At the r²SCAN level, Ga3AlP2NAs in Pm shows a Hill shear modulus of 56.59 GPa, a VRH-averaged elastic modulus E of 141.9 GPa, an energy relative to the composition-weighted average of Ga3AlP3As and Ga3AlN3As in their Pm forms of 114.3 meV/atom, a polycrystalline Poisson's ratio ν (Hill average) of 0.254, an empirical Vickers hardness estimate of 8.545 GPa and a longitudinal wave speed c_L in a polycrystal of 6.263 km s⁻¹.
At the PET-OMat-S (machine-learned potential) level, Li5Y3 in Amm2 shows a Hill shear modulus of 11.32 GPa, a VRH-averaged elastic modulus E of 29.43 GPa, a maximum phonon frequency at Γ (simulation cell) of 333.1 1/cm, a polycrystalline Poisson's ratio ν (Hill average) of 0.300, a longitudinal wave speed c_L in a polycrystal of 3.968 km s⁻¹ and a speed of sound (shear waves, polycrystal) of 2.122 km s⁻¹.
According to PET-OMat-S (machine-learned potential), Zr3RhCo2Ga3 in P-62m has a Hill shear modulus of 62.81 GPa, a VRH-averaged elastic modulus E of 164.4 GPa, an elastic constant C11 of 225.7 GPa, an elastic constant C12 of 89.07 GPa, an elastic constant C13 of 122.6 GPa and an elastic constant C33 of 170.8 GPa.
According to PBEsol, ordered Sc0.25Al0.75N in P-43m has a Hill shear modulus of 79.72 GPa, a VRH-averaged elastic modulus E of 208.8 GPa, an energy relative to the composition-weighted average of AlN and ScN in their F-43m forms of 79.69 meV/atom, a polycrystalline Poisson's ratio ν (Hill average) of 0.310, a longitudinal wave speed c_L in a polycrystal of 9.336 km s⁻¹ and a speed of sound (shear waves, polycrystal) of 4.901 km s⁻¹.
According to PET-OMat-S (machine-learned potential), RhPt3Sb8 in R-3 has a Hill shear modulus of 50.04 GPa, a VRH-averaged elastic modulus E of 129.8 GPa, an elastic constant C11 of 170.9 GPa, an elastic constant C12 of 73.87 GPa, an elastic constant C13 of 75.26 GPa and an elastic constant C33 of 167.7 GPa.
At the PBEsol level, RuOs2P12 in P-1 shows a Hill shear modulus of 115.0 GPa, a VRH-averaged elastic modulus E of 282.1 GPa, a maximum phonon frequency at Γ (simulation cell) of 534.2 1/cm, a median energy of optical excitations of 4.031 eV, an energy relative to the composition-weighted average of OsP4 and RuP4 in their P-1 forms of 1.225 meV/atom and a polycrystalline Poisson's ratio ν (Hill average) of 0.227.
At the MACE-MPA-0 (machine-learned potential) level, Ti6C2N in P4_2/mnm shows a Hill shear modulus of 104.5 GPa, a VRH-averaged elastic modulus E of 265.6 GPa, an elastic constant C11 of 308.0 GPa, an elastic constant C12 of 147.4 GPa, an elastic constant C13 of 115.4 GPa and an elastic constant C33 of 367.5 GPa.
At the PET-OMat-S+D3(BJ) (machine-learned potential) level, Bi3SbS2Se4 in Pm shows a Hill shear modulus of 17.87 GPa, a VRH-averaged elastic modulus E of 45.85 GPa, a maximum phonon frequency at Γ (simulation cell) of 243.7 1/cm, an energy relative to the composition-weighted average of Sb2SSe2 and Bi2SSe2 in their R3m forms of 1.697 meV/atom and a polycrystalline Poisson's ratio ν (Hill average) of 0.283.